First-principles data

LAK + Boltzmann transport with a constant mean free path gives AlTi3C in Pm-3m, no. 221 (geometry optimized at the r²SCAN level) (remark: the same calculation in r2SCAN missed its lab check; the lattice has imaginary phonons at 295 K in one or more functionals) an ordinary Hall coefficient for ω_cτ ≪ 1 at 295 K (R_H < 0 for electrons) of 2.29 ×10⁻¹⁰ m³/C.